Compound  Space group  System  Theory  Remark  Result
cubic titanium mononitride (TiN)  Fm-3m, #225  in biaxial tension in (100), equal strains in the plane, free along its normal  r2SCAN  past the first instability in r2SCAN  in-plane Cauchy stress (σ1 + σ2)/2 under 18% biaxial strain 40.1 GPa; in-plane Cauchy stress (σ1 + σ2)/2 under 20% biaxial strain 39.3 GPa
homogeneous gas reaction MoO2I2 + NH3 → MoO(NH2)(OH)I2 (addition route)  -  -  r2SCAN-D4//ωB97X-D3(BJ)  not checked against measurements  ΔH‡ (298 K, singlet path, vs. separated reactants) 83.4 kJ/mol
clean (0001) surface of ruthenium  -  reaction Ru(EtCp)(NC4H4) → C11H12NRu* + H* (by C-H scission; Ru(EtCp)(NC4H4) = (ethylcyclopentadienyl)(pyrrolyl)ruthenium) at a full inhibitor layer of acetic acid (bound by AcOH → C2H3O2* + ½ H2; 7.6 per nm²), less one molecule per cell,, 1.57 nm² cell, gas at 10 Pa  transition-state theory on optB88-vdW//r2SCAN+rVV10  not checked against measurements; the top may be a constrained point on the way into the layer; with estimated vibrations  Arrhenius Ea of the reaction from the adsorbed state at 250 °C 1.74 eV; log10 of the first-order rate constant for reaction of the adsorbed species, in s⁻¹, at 250 °C -4.1; log10 of the backward rate constant (s⁻¹) at 250 °C 8.2; lg of the reactive collision probability at the surface at 250 °C -15.6
non-crystalline In–Ga–Zn oxide with [In]:[Ga]:[Zn] = 1:1:4  -  Zn atom (neighbours O at 1.99, 2.01, 2.11, 2.12 and 2.30 Å; nearest metal Zn at 3.00 Å; 3.66 Å from the defect) at interstitial H (charge 0; as H on metal; nearest metals Zn at 1.7 Å, Zn at 1.8 Å, Ga at 3.1 Å, Ga at 3.2 Å and Zn at 3.7 Å)  HSE06 on r2SCAN geometries  a learned potential made the glass; the structure isn't a minimum in HSE06; this form is never the stable one in HSE06  s-orbital spin population in the atom's PAW sphere -0.001 electrons; np↑ − np↓ within the atomic PAW sphere -0.001 electrons; local d spin magnetization in the PAW sphere 0.003 electrons
reaction Ni(CH2CHCH2)* + H* → Ni* + CH3CHCH2* on Ni/Si-terminated NiSi(111)  -  -  optB88-vdW//rev-vdW-DF2  this method puts whole depositions too far uphill  ΔE of reaction with adsorbates at infinite separation 0.00 eV
(101)-oriented alpha-cristobalite SiO2 with a silanol number of 4.9 OH/nm2 (all single silanols)  -  reaction O-H* + SiH2(NEt2)2 → O-SiH(NEt2)2* + H2 (first ligand exchange), 1.63 nm² cell  transition-state theory on HSE06-D3(BJ)//r2SCAN+rVV10  r2SCAN+rVV10 missed its lab check on barriers  decadic logarithm of the unimolecular rate constant (s⁻¹) for reaction of the adsorbed complex at 100 °C -6.5; decadic logarithm of the unimolecular rate constant (s⁻¹) for reaction of the adsorbed complex at 200 °C -2.6; decadic logarithm of the unimolecular rate constant (s⁻¹) for reaction of the adsorbed complex at 300 °C -0.1; decadic logarithm of the unimolecular rate constant (s⁻¹) for reaction of the adsorbed complex at 400 °C 1.7
the gas-phase reaction Zr(NMe2)(OiPr)3 → Zr(OiPr)3 + NMe2  -  -  a collision-limit estimate on ωB97M(2)//PBE0-D3(BJ)  not checked against measurements  log₁₀ of the upper-bound high-pressure-limit rate coefficient in s⁻¹ at 200 °C -18.7; log₁₀ of the upper-bound high-pressure-limit rate coefficient in s⁻¹ at 300 °C -11.8; log₁₀ of the upper-bound high-pressure-limit rate coefficient in s⁻¹ at 400 °C -7.0
F at the Σ5 (310)[001] symmetric tilt grain boundary in fcc Cu  -  substituting for Cu 0.9 Å from the boundary plane, one solute atom per 0.81 nm²  r2SCAN  this method missed its lab check  impurity segregation energy with respect to the substitutional position in bulk Cu (negative = attractive) -1.10 eV
dissociation of aqueous [NiCl2(H2O)4] into H⁺ and [NiCl2(OH)(H2O)3]⁻  -  -  PBE0-D3(BJ)/SMD//B3LYP-D4 with no outer waters and a literature proton hydration energy  the same calculation in ωB97M-V/SMD missed its lab check; the method's mean absolute error on like measurements is 4.1 log units  pKa value at 25 °C 15.9
amorphous InGaZnO4 (a-InGaZnO4)  -  O atom (bonded to 1 In and 2 Ga; 2.80 Å from the defect) at an O vacancy (charge 0; the missing O was bonded to 2 Ga and 1 Zn; nearest metals Ga at 1.6 Å, Ga at 1.6 Å, Zn at 2.0 Å, Zn at 3.8 Å and In at 3.8 Å)  r2SCAN  not checked against measurements; a learned potential made the glass; with the core hole its sign may differ  O 1s XPS binding energy shift (initial-state approximation) referenced to the mean of all O sites in the defect-free film 0.34 eV; initial-state O 1s core-level binding energy shift relative to the same atom in the defect-free structure 0.03 eV
orthorhombic Pca2₁ HfO2  -  (011) film at +1% biaxial strain, single domain, axis 1 the long one and 3 along the polarization as counted from fluorite  r2SCAN  not checked against measurements  stiffness coefficient C44 96 GPa; stiffness coefficient C55 84 GPa; stiffness coefficient C66 130 GPa
aluminium nitride (AlN)  -  Y(Al)-V(Al), net spin 2 μB at charge -1 and 1 μB at charge -2, in a metastable form at charge -2  HISS  such values missed their lab check  vertical emission energy for radiative electron capture at charge state -1 2.79 eV; vertical defect-to-conduction-band transition energy, initial charge -2 4.62 eV; vertical emission energy for radiative hole capture at charge state -2 1.99 eV; vertical optical transition energy for hole ionization at q = -1 3.83 eV
alpha-Al2O3  R-3c  N on O's site, charge 0, spin 1/2, about C2 symmetry, nucleus: Al with 5 O at 1.84 to 2.02 Å and 1 N at 2.02 Å, 2.02 Å from the atom with the most spin, mean of 2 alike  HSE06  the isotropic part lacks core polarization  smallest-magnitude principal component of A(²⁷Al) 1.64 MHz; intermediate-magnitude principal component of A(²⁷Al) 1.69 MHz; largest-magnitude principal component of A(²⁷Al) 12.9 MHz
AB-type thermal ALD of CoAl (A = Co(acac)2, B = AlH(CH3)2) on mixed Al/Co-terminated CoAl(110)  -  doses: 10 Pa for 2 s then 100 Pa for 10 s, with 5 s purges, acac: acetylacetonate  a mean-field microkinetic model on rev-vdW-DF2 (worse than guessing on published processes)  this model missed its lab check; the model has no sink for the precursor's carbon, so any that stays limits growth; no growth of CoAl, with solid C favoured; that may be false, as this functional puts deposition too far uphill  net Al loading per cycle at T = 100 °C 0.00 atoms/nm²; net Co loading per cycle at T = 100 °C 0.00 atoms/nm²
zinc-blende boron nitride  -  C(N), charge 0, spin 1/2, about C3v symmetry, nucleus: B with 4 N at 1.56 to 1.58 Å, 4.03 Å from the atom with the most spin, mean of 3 alike  HSE06  in a test radical the isotropic part was over 25% off the all-electron value  boron-11 hyperfine tensor eigenvalue closest to zero 1.78 MHz; middle ¹¹B hyperfine tensor eigenvalue (ordered by magnitude) 2.01 MHz; largest-magnitude principal value of the ¹¹B hyperfine tensor 7.28 MHz; core contribution to A_iso(¹¹B) -1.46 MHz
O vacancy in amorphous In–Ga–Zn–O with a cation ratio In:Ga:Zn of 1:3:2  -  168-atom sample no. 1, Fermi level at the conduction band minimum, against ½O2  r2SCAN  a learned potential made the glass; not checked against measurements; corrected for the glass's own relaxation  formation plus migration energy for long-range diffusion, from the lowest-energy site, charge state +2 4.01 eV
gold (Au)  -  vacancy-assisted diffusion of substitutional vanadium on Au sites, path: the lowest for long-range travel  PBEsol  -  migration barrier 1.21 eV
adsorbed Rh(CH2CHCH)(CO)2 on Rh(111)  -  -  rev-vdW-DF2  -  net charge of the adsorbed species by Bader analysis -0.35 e; Δφ on adsorption at 1.01 nm² per adsorbate -0.21 eV; highest harmonic wavenumber of the adsorbate 3101 cm⁻¹
MgCu2-type SrAl2  Fd-3m  r2SCAN structure  PBEsol + Boltzmann transport with a constant relaxation time  the same calculation in r2SCAN missed its lab check on Hall coefficients for a constant mean free path  low-field Hall coefficient R0 at T = 295 K 2.17 ×10⁻¹⁰ m³/C
elemental silicon (Si)  -  F(Si), charge +1, F relaxed off the site, no free-carrier scattering  r2SCAN + T-matrix and Boltzmann transport  this method missed its lab check on dopants that give free carriers; rough, as an atom is too loosely held to be harmonic  defect concentration at which κ_latt(300 K) is 10% below its defect-free value 1e+18 cm^-3; defect concentration at which κ_latt(300 K) is 50% below its defect-free value 2.2e+19 cm^-3
gaseous SiFClBr2  -  name: dibromochlorofluorosilane  CCSD(T)//ωB97X-D3(BJ)  -  vertical IE 11.24 eV; IE_ad 10.77 eV
Zn-Ge co-doped wurtzite AlN with 16.7% Zn and 16.7% Ge on the cation sites  -  stress-free, one quasi-random Al32Zn8Ge8N48 cell, single domain  r2SCAN+rVV10  this method missed its lab check  piezoelectric coefficient d33 3.9 pm/V; piezoelectric coefficient d31 -1.8 pm/V; piezoelectric coefficient d15 -3.1 pm/V; effective thin-film piezoelectric constant d33,f, clamped in plane, along c 2.92 pm/V
Mg on In's site with added H near the interface of amorphous HfO2 on amorphous In2O3  -  3.0 Å into the amorphous In2O3 from interface 1  HISS  one site in one model; includes a wider rearrangement of the stack; its depth differs with its charge; not checked against measurements  passivation reaction energy referenced to H2 molecules, with the Fermi level at mid-gap of amorphous In2O3 (negative = exothermic) -3.17 eV
4H-SiC (P63mc) with Al on 0.781% of the Si sites (3.8×10²⁰ cm⁻³)  -  periodic array of neutral dopants, site beside 4 C (hexagonal), at the undoped r2SCAN lattice, site symmetry 3m, no spin-orbit coupling  TASK on r2SCAN geometries  not checked against measurements; another form is close in energy, and other methods may prefer it  εv − εF for the undoped host with a jellium background at matched hole concentration 0.087 eV